At the r2SCAN+rVV10 with HSE06 band edges level, K₂PtS₂ (001) deposited on AgInSe₂ (110) shows a valence band step from AgInSe₂ to K₂PtS₂ of 0.857 eV and a conduction band step from AgInSe₂ to K₂PtS₂ of 2.38 eV.
According to r2SCAN+U, a (111̄) slab of NiO₄Te [P2₁/c] has an IP of 7.57 eV.